{"compound": "VPd3", "space_group": "Pm-3m", "method": "PBEsol", "formation energy [eV/atom]": -0.24}
{"compound": "CaSc4Ga5 intermetallic", "space_group": "P4/mmm", "system": "(110) facet, 9.5 Å thick", "method": "r²SCAN+D3(BJ)-ATM+SOC", "surface energy per unit area [J/m²]": 1.23}
{"compound": "MgPd6Zn5 intermetallic", "space_group": "Cmmm", "system": "(010) facet, 12.3 Å thick", "method": "PBEsol", "work function φ [eV]": 4.49}
{"compound": "silver zinc aluminum oxide (AgZn2AlO4)", "space_group": "I-42m", "system": "F-on-O substitution (F_O), 1/20 substitution", "method": "SevenNet-0 (machine-learned potential)", "substitutional energy [eV]": -0.37}
{"compound": "CaMg3 intermetallic", "space_group": "P63/mmc", "system": "(10-11) facet, 7.9 Å thick", "method": "PBEsol", "surface energy per unit area [J/m²]": 0.70}
{"compound": "yttrium zirconium arsenide (Y2ZrAs3)", "space_group": "I4/mmm", "system": "(110) facet, 5.6 Å thick", "method": "PBEsol", "work function φ [eV]": 3.64}
{"compound": "lanthanum dititanate", "space_group": "C2/m", "observed": "La2Ti2O7 (P21): optical gap 4.0 eV", "method": "HSE06", "computed width of the largest electronic gap close to EF [eV]": 5.804, "computed energy of the lowest unoccupied state relative to the highest occupied state [eV]": 5.804}
{"compound": "La2PtZn3Ga4 intermetallic", "space_group": "P-4m2", "system": "neutral Zn-on-La antisite (Zn_La), 30-site supercell, all Δμ = 0 relative to the elemental phases", "method": "r²SCAN", "ΔEf [eV]": 3.79}
{"compound": "calcium magnesium telluride (Ca4MgTe5)", "space_group": "Immm", "method": "r²SCAN", "bulk modulus [GPa]": 42}
{"compound": "Fe6Co2PdNi3 intermetallic", "space_group": "P2/m", "method": "WC", "D(E) averaged from about 0.4 eV below to about 0.4 eV above EF [states/eV per atom]": 0.945, "electron spin polarization in an energy window around EF [%]": -42.68, "largest atomic spin magnetic moment [μ_B]": 2.631}
{"compound": "Ga2Al5GeSb8", "space_group": "P1", "system": "short dopant–dopant distance", "method": "r²SCAN+D3(BJ)-ATM", "pair interaction energy (negative = attractive) [eV]": -0.041}
{"compound": "zirconium aluminum carbide (Zr2AlC)", "space_group": "R-3m", "system": "(11-20) facet, 4.9 Å thick", "method": "HSE06", "D(E) averaged from about 0.2 eV below to about 0.2 eV above EF [states/eV per atom]": 0.540}
{"compound": "Pt2Cu intermetallic", "system": "(0001)-oriented film, thickness ~13 Å, Au replacing the outermost Pt atoms", "method": "PBEsol", "mean nearest-neighbour (NN) spacing [angstrom]": 2.647, "thickness between the outermost atoms [angstrom]": 11.07, "nearest-neighbour separation between a substitutional atom and the host film [angstrom]": 2.699}
{"compound": "indium gallium aluminum arsenide (InGa3Al2As6)", "space_group": "P1", "method": "HSE06", "computed width of the largest electronic gap close to EF [eV]": 1.254, "computed energy of the lowest unoccupied state relative to the highest occupied state [eV]": 1.254}
{"compound": "Mg3HfNi4 intermetallic", "space_group": "P4/mmm", "system": "(110) facet, 6.5 Å thick", "method": "HISS", "computed energy gap [eV]": 0.00}
{"compound": "hafnium titanium carbide (HfTi2C)", "space_group": "Cmmm", "system": "neutral Hf vacancy defect (Vac_Hf), 36-site supercell, all Δμ = 0 relative to the elemental phases", "method": "SevenNet-0 (machine-learned potential)", "ΔEf [eV]": 3.20}